Simulation summary

According to HSE06@PBE, Mg3Zn5S8 (Pm) (+2% biaxial strain in the (100) plane) has a calculated smallest direct gap of 3.328 eV.
At the hybrid DFT (HSE06) level, ordered AlP₀.₂₅As₀.₅Sb₀.₂₅ (Cm) (on the lattice of Ga4PAs2Sb) shows a calculated smallest direct gap of 1.638 eV.
At the hybrid DFT (HSE06) level, In₂GaAsSb₂ (P3m1) (at 4.5 GPa) shows a calculated smallest direct gap of 0.243 eV.
According to HSE03, a sheet of CaH4ZnO4 has a calculated smallest direct gap of 4.177 eV.